Simulation summary

Task: estimate the ωB97M-V/SMD//B3LYP-D4 result for the TS1 structure for attack of H3PO4 on Si(OH)F2-OSiH3 (a molecular model of SiO2) leading to Si–O cleavage in water (3 further explicit waters, etchant at 1 mol/L, associative path; at this point: Si-O forms).
Answer: Si-O Wiberg bond order (bond to the leaving group) 0.72, intrinsic atomic orbital charge on the central Si 2.00 e, intrinsic atomic orbital charge on the leaving O -1.02 e and Si-O Wiberg bond order (forming bond) 0.24

Q: What does GGA-PBEsol give for interstitial B at the Σ9 (114)[1-10] symmetric tilt grain boundary in bcc Mo (one B atom per 0.21 nm² of boundary, pulled along its normal at 0 K with the lateral lattice held, 36-site bicrystal 4.5 Å across at its narrowest with boundaries 14 Å apart, strain counted from the clean bicrystal's length, tension positive) (remark: not fully relaxed)?
A: The normal stress (at 25.5% strain) is 27.7 GPa and the normal stress (at 27% strain) is 27.8 GPa.

Q: What does HSE06 ΔSCF on r2SCAN geometries give for a Zn atom (with a share of the trapped electrons; neighbours O at 1.98, 2.01 and 2.08 Å; nearest metal Ga at 2.50 Å; 1.42 Å from the defect) at an O vacancy holding one H (charge -1; as H on metal; the missing O was bonded to 2 Ga and 1 Zn; nearest metals Zn at 1.4 Å, Ga at 1.4 Å, Ga at 2.0 Å, Zn at 3.4 Å and Zn at 3.7 Å) in amorphous InGaZnO4 (cooled at 3 K/ps) (remark: not checked against measurements; a learned potential made the glass; it may ionize in a larger cell; metals trap two of the electrons, and in HSE06 such forms are almost never as stable as charge +1; without the cell's charged background, about 0.2 eV higher per unit of positive charge)?
A: The core-level Zn 2p binding-energy shift (relative to its element's mean in the defect-free film) is -0.42 eV.

Task: estimate the r2SCAN on r2SCAN+rVV10 geometries result for a surface Ta atom (bonded to H and 5 N, and to Si of the adsorbate; 0.6 Å below the adsorbate-free surface's top heavy atom; one of 2 alike) beside reacted Si2H6 (split into 2 × SiH3 (on Ta)) on bare cubic TaN(100), distorted (coverage 0.65 per nm²) (remark: the thin slab distorts; the surface is metastable, as it has a lower form; other products may be lower).
Answer: Bader charge of Ta (ground state) 1.77 e, Bader charge of Ta (with the core hole, counting its charge) 1.28 e and range of the initial-state Ta 4f7/2 shifts over the like atoms (highest less lowest) 0.07 eV

Task: estimate the rev-vdW-DF2 result for CH3N(C)CH3 adsorbed on W(110).
Answer: shortest bond from adsorbate C to surface W 2.07 Å, shortest bond from adsorbate N to surface W 2.32 Å and longest C-N bond length within the adsorbate 1.48 Å

Task: estimate the harmonic transition-state theory on rev-vdW-DF2 result for Ru(C2H5)* + O* -> Ru(CH3CH)* + OH* on Ru (0001) (remark: this method missed its lab check on barriers).
Answer: log10 of the forward rate constant in s⁻¹ (200 °C, per site at unit coverages) -0.6, log10 of the forward rate constant in s⁻¹ (300 °C, per site at unit coverages) 1.7, log10 of the forward rate constant in s⁻¹ (400 °C, per site at unit coverages) 3.3 and log10 of the backward rate constant in s⁻¹ (300 °C, per site at unit coverages) 6.5

Q: What does PBE0-D3(BJ)/SMD//B3LYP-D4 with no outer waters give for the aqueous conversion of [Co(SO4)(OH)(H2O)4]⁻ (octahedral, quartet, ligand bound by 1 sulfuryl O) to [Co(SO4)(OH)(H2O)3]⁻ (trigonal bipyramidal, quartet, ligand bound by 1 sulfuryl O) (balanced by liquid water; ligand, in any protonation state: sulfate) (remark: not checked against measurements)?
A: The standard Gibbs energy change at 25 °C is -1.8 kJ/mol.

Task: estimate the r²SCAN result for Sn on Hf's site next to interstitial N in monoclinic HfO2 in P21/c (charge +3, C1 symmetry, local vibrational mode: the highest of 2) (remark: the structure may be metastable in r2SCAN).
Answer: share of the mode's kinetic energy (on the defect's N) 0.72, share of the mode's kinetic energy (on an O 1.39 Å from the defect's N) 0.12, share of the mode's kinetic energy (on an O 1.43 Å from the defect's N, the higher in share of 2 such) 0.08 and share of the mode's kinetic energy (on an O 1.43 Å from the defect's N, the lower in share of 2 such) 0.07

Task: estimate the r2SCAN+rVV10 result for the reaction GeH4(g) → GeH3* + H* (dissociative adsorption) at facing atoms of two dimer rows (bare Si and bare Si) on 2×1 reconstruction of the clean Si(001) surface (2.36 nm² cell) (remark: not checked against measurements; a state with two lone dangling bonds may have a lower, spin-polarized form).
Answer: reaction energy (from the separated reactants to the product) -2.18 eV

Q: What does vdW-DF2 give for F* on clean Rh(111) (coverage 1.01 per nm²)?
A: The shortest bond from adsorbate F to surface Rh is 2.28 Å.

Task: estimate the ωB97M-V//ωB97X-D3(BJ) result for the gas-phase dissociation Y(NH2)2⁺ → Y(NH2)⁺ + NH2 (remark: not checked against measurements).
Answer: dissociation energy at 0 K 4.25 eV

Task: estimate the transition-state theory on optB88-vdW//r2SCAN+rVV10 (no better than guessing on published processes) result for the initial uptake of B2H6 with no inhibitor on bare Si(100), with buckled dimers (p(2×2)) versus amorphous Al2O3 with 7.2 OH per nm² (precursor at 10 Pa) (remark: r2SCAN+rVV10 missed its lab check on sticking probabilities; first steps on ideal surfaces, not a film's selectivity; one patch of a glass that a learned potential made; the limits are for a further step that takes 1 s or no time; the slab has a lower form; this approach missed its lab check on selectivity; uptake on Al2O3 may be too high; uptake on bare Si may be too low).
Answer: lower limit of log10 of the uptake rate on bare Si over that on Al2O3 (400 °C) -1.0, lower limit of log10 of the uptake rate on bare Si over that on Al2O3 (500 °C) -2.6, lower limit of log10 of the uptake rate on bare Si over that on Al2O3 (600 °C) -3.7, upper limit of log10 of the uptake rate on bare Si over that on Al2O3 (400 °C) 3.2, upper limit of log10 of the uptake rate on bare Si over that on Al2O3 (500 °C) 2.7 and upper limit of log10 of the uptake rate on bare Si over that on Al2O3 (600 °C) 2.4

Q: What does r2SCAN-D4//ωB97X-D3(BJ) give for gaseous OsBr3⁻ (quintet, anion of: osmium tribromide)?
A: The electronic energy of the triplet relative to the quintet is 0.56 eV.

Task: estimate the r²SCAN result for ZnO in P63mc (wurtzite structure, in tension along [10-10], other stresses relaxed) (remark: not checked against measurements).
Answer: engineering tensile strain at the peak stress 14.5 %

Task: estimate the r2SCAN+rVV10 result for hydroxylated anatase TiO2(001), with 4.7 terminal OH per nm², after replacing 1.6 OH per nm² by Br (1.28 nm² cell) (remark: a rebuilt layer, which a real surface needn't reach).
Answer: mean Bader charge before the modification (surface Ti bonded to 1 Br of the added atoms) 2.31 e, mean Bader charge after the modification (surface Ti bonded to 1 Br of the added atoms) 2.27 e, mean length of the intact back bonds to O before the modification (surface Ti bonded to 1 Br of the added atoms) 1.930 Å and mean length of the intact back bonds to O after the modification (surface Ti bonded to 1 Br of the added atoms) 1.922 Å

Q: What does HSE give for Mn on Si's site in β-Si3N4 in P63/m (charge -2, spin 5/2, about Cs symmetry, nucleus: Si with 4 N at 1.65 to 1.76 Å, 3.13 Å from the atom with the most spin, mean of 2 alike) (remark: the isotropic part lacks core polarization)?
A: The isotropic ²⁹Si hyperfine coupling a is -3.61 MHz and the axial ²⁹Si hyperfine coupling b (A∥ = a + 2b) is -0.48 MHz.

Q: What does r2SCAN ΔSCF on r2SCAN+rVV10 geometries give for a C atom (in C10H24MoN3; bonded to 3 H and N; one of 2 alike) of the adsorbed product of the step O-H* + Mo(NtBu)2(NMe2)2 → O-Mo(NtBu)2(NMe2)* + HNMe2 on hydroxylated α-Al2O3(0001), with 15.3 bridging OH per nm² (coverage 0.73 per nm²) (remark: its lab check passed, but had no case like this; the product may have lower forms)?
A: The core-level C 1s binding energy (from the vacuum level of the adsorbate-free surface, calibrated to one measured line) is 290.30 eV.

Q: What does transition-state theory on ωB97M-V//r2SCAN+rVV10 give for tricarbonyl(cycloheptatriene)molybdenum adsorbed on AlN(0001), with NH2 on three in four of the top Al atoms and NH3 on the rest (1.00 nm² cell) (remark: not checked against measurements; the polar slab has an unscreened field)?
A: The Arrhenius activation energy of molecular desorption (250 °C) is 0.65 eV, the log10 of the rate constant of molecular desorption in s⁻¹ (150 °C) is 9.9, the log10 of the rate constant of molecular desorption in s⁻¹ (250 °C) is 11.4, the log10 of the rate constant of molecular desorption in s⁻¹ (350 °C) is 12.4 and the log10 of the rate constant of molecular desorption in s⁻¹ (450 °C) is 13.1.

Task: estimate the RPA@PBEsol//r2SCAN+rVV10 result for acetylacetone (enol) adsorbed on amorphous SiO2 with 4.1 Si-CH3 per nm² (coverage 0.69 per nm², intact) (remark: not checked against measurements; one small patch, and a learned potential made the glass; at best metastable, as a reacted form is lower in r2SCAN+rVV10).
Answer: adsorption energy (negative if bound) -0.47 eV

Task: estimate the r2SCAN with semicore states result for an O atom (bonded to 1 In and 2 Zn at 1.87 to 2.00 Å) in a-In-Zn-O (cation ratio In:Zn = 1:1) (defect-free, quenched sample 1) (remark: such values missed their lab check; a learned potential made the glass).
Answer: quadrupole coupling C_Q of ¹⁷O 4.28 MHz

Q: What does GGA-PBEsol give for tetragonal (P42/nmc) Hf0.5Zr0.5O2 with Lu on 6.25% of the cation sites and compensating vacancies on 1.56% of the O sites (clamped to the polar phase's (111) plane at +2% biaxial strain, in its own lowest orientation, one quasi-random Hf15Zr15Lu2O63 cell) (remark: the same calculation in r2SCAN+rVV10 missed its lab check; the tetragonal cell is distorted, and is tetragonal only on average)?
A: The mean static permittivity (at fixed strain) is 41.8, the static permittivity normal to the film (at fixed strain, with its fourfold axis at about 55° to the film's normal) is 26.6, the lowest principal static permittivity (at fixed strain) is 21.8, the middle principal static permittivity (at fixed strain) is 31.3 and the highest principal static permittivity (at fixed strain) is 72.2.

Task: estimate the HSE06 on r2SCAN geometries result for an O atom (bonded to 1 In, 1 Ga and 1 Zn; 2.70 Å from the defect) at an O vacancy holding one H (charge +1; as H on metal; the missing O was bonded to 2 Ga and 1 Zn; nearest metals Ga at 2.0 Å, Ga at 2.0 Å, Zn at 2.9 Å, Ga at 3.2 Å and Ga at 3.3 Å) in a-InGaZnO (In:Ga:Zn = 1:3:2) (remark: such values missed their lab check; a learned potential made the glass).
Answer: quadrupole coupling C_Q of ¹⁷O 5.39 MHz

Task: estimate the HSE06 (relaxed in HSE06) result for F occupying the oxygen site in amorphous 1:1:2 In-Ga-Zn oxide (mean over sites, Fermi level at the conduction band minimum, against ½F2 and ½O2) (remark: a learned potential made the glass; not checked against measurements).
Answer: formation energy (charge +1) -0.61 eV

Q: What does r²SCAN give for a Mo atom (bonded to 14 Mo at 2.72 to 3.20 Å; 4.4 Å into the electrode from the electrode's outer plane) in a stack of Mo(110)/a-SiO2/Mo(110) (+1.8 O/nm²) (remark: one small model of the interface; the stack has a lower, rebuilt form)?
A: The Bader charge of Mo (ground state) is -0.01 e.

Task: estimate the a collision-limit estimate on r2SCAN-D4//PBE0-D3(BJ) result for the gas-phase reaction Pb(OMe)2 → Pb(OMe) + OMe (remark: not checked against measurements).
Answer: log10 of an upper bound on the high-pressure rate constant in s⁻¹ (200 °C) -10.1, log10 of an upper bound on the high-pressure rate constant in s⁻¹ (300 °C) -5.1 and log10 of an upper bound on the high-pressure rate constant in s⁻¹ (400 °C) -1.6

Task: estimate the r2SCAN+rVV10//rev-vdW-DF2 result for the reaction Ir(cod)* + O* → Ir* + cyclo[CH(O)CH2CH2CHCHCH2CH2CH]* on Ir(211) (cod: 1,5-cyclooctadiene) (remark: the same calculation in rev-vdW-DF2 missed its lab check; a much lower path may exist; only an estimate, as no saddle converged; further bonds break past the saddle).
Answer: activation barrier from the separately adsorbed reactants 3.89 eV

Q: What does DD-PBE0 on HSE06 geometries give for the H–Fe complex (H_i–Fe_Ga) in α-GaN (charge +1, spin 5/2, about C3v symmetry, nucleus: Fe with 4 N at 1.91 to 2.21 Å, 1 H at 2.04 Å and 3 Ga at 2.65 Å, part of the defect and with the most spin) (remark: transition-metal guests' couplings missed their lab check; the orbital term is left out, and may be large)?
A: The isotropic ⁵⁷Fe hyperfine coupling a is -6.25 MHz and the axial ⁵⁷Fe hyperfine coupling b (A∥ = a + 2b) is -0.32 MHz.

Q: What does r²SCAN give for an O atom (bonded to 3 In; 2.98 Å from the defect) at interstitial H (charge -1; as H on metal; nearest metals Ga at 1.8 Å, In at 1.8 Å, In at 2.9 Å, Ga at 3.0 Å and Ga at 3.3 Å) in amorphous In-Ga oxide (In:Ga = 2:1) (remark: not checked against measurements; a learned potential made the glass; usually not the lowest form at this charge; without the cell's charged background, about 0.2 eV higher per unit of positive charge; with the core hole its sign may differ)?
A: The initial-state O 1s binding-energy shift (relative to its element's mean in the defect-free film) is -0.29 eV and the initial-state O 1s binding-energy shift (relative to the same atom without the defect) is 0.10 eV.

Task: estimate the r2SCAN+rVV10 result for GeCl4 adsorbed on bare TiN(100) (coverage 0.86 per nm², intact) (remark: partly dissociated, with a bond stretched by over 18%).
Answer: net Bader charge on the adsorbate -1.49 e and work function change on adsorption 1.25 eV

Task: estimate the GGA-PBEsol result for planar-constrained hexagonal h-GaN with 33.3% of the cations replaced by Sc (clamped to the wurtzite phase's (0001) plane at 0% biaxial strain, one quasi-random Ga32Sc16N48 cell) (remark: not checked against measurements).
Answer: energy relative to the wurtzite film 300.1 meV per formula unit

Q: What does ωB97M-V//ωB97X-D3(BJ) give for the gas-phase dissociation MoMeCl2⁺ → MoCl2⁺ + CH3 (remark: not checked against measurements)?
A: The dissociation energy at 0 K is 2.69 eV.

Task: estimate the RPBE on rescaled r2SCAN geometries result for a suspended (100)-oriented film, 0.5 nm in thickness, of tetragonal P1 Ta1 in No. 109 (3 atomic layers) (remark: this method missed its lab check on elements' work functions).
Answer: work function 4.57 eV